First-principles data

r²SCAN run on Ti2Pd2GaBi (I-42d) finished: computed E_g (direct) = 0.52 eV, computed energy gap including spin-orbit interaction = 0.50 eV